DFT results

monoclinic Hf4ZrC2N3 (C2/m) was studied in HSE06, where its theoretical band gap Eg equals 0.00 eV. orthorhombic Ta2Ni2GeSi (Pmc2_1) was studied in r2SCAN, where its density of electronic states g(E) within roughly 0.4 eV on either side of the Fermi level equals 0.534 states/eV per atom. Within LDA+U, the (11-20) trigonal BaMnWO6 surface (P312) (7.6 Å thick layer) is found to have a net magnetic moment μ of 0.33 μB per atom. Within r2SCAN+D3(BJ), orthorhombic SnO2 (tin dioxide) (Pnma) is found to have a theoretical lowest direct bandgap of 2.229 eV. Measurements on SnO2 (P42/mnm) find a band gap of 3.5 eV (n-type electrode). the (010) monoclinic Au2GaTe3 surface (Cc) (19.7 Å thick layer) was studied in HSE06, where its theoretical band gap Eg equals 0.00 eV. Within vdW-DF-cx, a H_i^{0} center in orthorhombic MgIrP (Pnma) (24-atom supercell, referenced to the pure elements) (remark: doubtful: it includes the strain energy of another functional's geometry) is found to have a formation enthalpy of 0.67 eV. Within r2SCAN, monoclinic Pt6Zn2Pb3Sb (Pm) is found to have a polycrystalline shear wave velocity of 1.630 km s⁻¹ and a ΘD (elastic) of 201.3 K. the (100) tetragonal YMn2Si2 surface (I4/mmm) (3.8 Å thick layer) was studied in optB86b-vdW, where its density of electronic states g(E) within roughly 0.2 eV on either side of the Fermi level equals 0.841 states/eV per atom and its largest local magnetic moment (spin contribution) equals 2.538 μ_B. trigonal Rb2YScS4 (P-3m1) was studied in LDA, where its directionally averaged hole effective mass (harmonic mean) equals 0.617 m_e. Within r2SCAN, a Ca_Sc center (8-fold site) in hexagonal Sc5Si3 (P6_3/mcm) (1 of 30 replaced) is found to have a density of electronic states g(E) within roughly 0.4 eV on either side of the Fermi level of 0.586 states/eV per atom. the (100) orthorhombic Sc2S2Se surface (Immm) (11.1 Å thick layer) was studied in MACE-MPA-0 (machine-learned potential), where its γ_surf equals 0.92 J/m². Within HSE06, a Sr_La center in rhombohedral BaLaNO (R3m) (1 of 7 replaced) is found to have a theoretical largest gap near EF of 1.745 eV, a theoretical energy gap between occupied and unoccupied states of 0.000 eV and a largest local magnetic moment (spin contribution) of 0.120 μ_B. Co substituting for Ga (site 1 of 2) in hexagonal Ga2S3 (P61) (1 in 12) was studied in HSE06, where its ΔE_sub equals 1.04 eV. Within SOGGA, a (100) surface slab of HfCuSi2 (film thickness ~7 Å) is found to have a work function Φ of 4.40 eV. monoclinic Li2CdSiTe2Se2 (C2) was studied in r2SCAN, where its polycrystalline shear wave velocity equals 1.839 km s⁻¹ and its ΘD (elastic) equals 204.1 K. A sheet of CoTeI (P21/m) (2 layers) was studied in r2SCAN+rVV10, where its average nearest-neighbor distance ⟨dNN⟩ equals 2.554 angstrom, its thickness t measured between outermost atomic centres equals 9.371 angstrom and its mean interlayer distance equals 6.356 angstrom. A v_Hf^{0} center (site 1 of 2) in trigonal Hf2Zr2NbS10 (P3m1) (45-atom supercell, referenced to the pure elements) was studied in OFR2 (remark: doubtful: it includes the strain energy of another functional's geometry), where its formation enthalpy equals 7.42 eV. Within HSE06, the (101) tetragonal Sc5Pd4Al surface (P4/mmm) (9.7 Å thick layer) is found to have a density of electronic states g(E) within roughly 0.2 eV on either side of the Fermi level of 0.522 states/eV per atom. Within HSE06, a Nb_Sc^{0} center in hexagonal Sc2NbB6 (P6/mmm) (27-atom supercell, referenced to the pure elements) (remark: doubtful: it includes the strain energy of another functional's geometry) is found to have a formation enthalpy of -0.19 eV. monoclinic ZrReS4 (C2/m) was studied in r2SCAN+rVV10, where its density of electronic states g(E) within roughly 0.4 eV on either side of the Fermi level equals 0.399 states/eV per atom. Within PET-OMat-S (machine-learned potential), monoclinic Pd2Cu5 (C2/m) is found to have a ΘD (elastic) of 320.0 K. Within r2SCAN+rVV10, orthorhombic La4Ni3O8 (La438) (Fmmm) (remark: doubtful: a missing or small moment may come from starting with too little spin, or none) is found to have a density of electronic states g(E) within roughly 0.4 eV on either side of the Fermi level of 0.219 states/eV per atom. Within r2SCAN, CoCu2Al4 (C2/m) is found to have a density of electronic states g(E) within roughly 0.2 eV on either side of the Fermi level of 0.458 states/eV per atom. A Cl_N center in NaCl-type gallium nitride (1 of 27 replaced) was studied in LDA (remark: doubtful: it includes the strain energy of another functional's geometry), where its ΔE_sub equals 2.32 eV. Within PBEsol, rhombohedral BaSrPdGa (R3m) is found to have a density of electronic states g(E) within roughly 0.2 eV on either side of the Fermi level of 0.987 states/eV per atom, a ⟨vF⟩ of 3.180 10⁵ m/s, a single-crystal elastic constant C11 of 47.41 GPa, a single-crystal elastic constant C12 of 33.27 GPa, a single-crystal elastic constant C13 of 15.06 GPa and a single-crystal elastic constant C33 of 26.82 GPa. monoclinic Ba3Zn2Sn4 (C2/m) was studied in BEEF-vdW, where its density of electronic states g(E) within roughly 0.4 eV on either side of the Fermi level equals 0.333 states/eV per atom. A neutral Li interstitial in TaW2SnS8 (Imm2) (24-atom cell, from the pure elements) was studied in rVV10 (remark: doubtful: the cells may differ in a second way, such as a distortion that only some of them made, so their differences needn't come from the stated change), where its formation enthalpy equals -1.74 eV. Within MS-PBEl, a Pb_Sb center in trigonal Ba6PtSb2 (P31m) (1 of 6 replaced) is found to have a density of electronic states g(E) within roughly 0.4 eV on either side of the Fermi level of 0.834 states/eV per atom. A neutral Se-on-Cd antisite in Pb2CdSe2Te (Immm) (30-atom cell) was studied in LDA, where its theoretical energy gap between occupied and unoccupied states equals 0.000 eV. tetragonal HfZrCoSi2 (I-4m2) was studied in PBEsol+DMFT, where its maximum PM-phase persistent d-shell moment equals 0.515 μ_B, its largest instantaneous d-electron local moment equals 1.505 μ_B and its ratio of the quasiparticle effective mass to the band mass equals 1.382. Within r2SCAN, a C_N center in ε-tricobalt nitride (1 of 6 replaced) (remark: doubtful) is found to have a ΔE_sub of 0.19 eV. NbWS3Se (P3m1) was studied in rVV10, where its single-crystal elastic constant C33 equals 62.41 GPa, its single-crystal elastic constant C44 equals 8.50 GPa and its Poisson's ratio from the Hill-averaged bulk and shear moduli equals 0.285.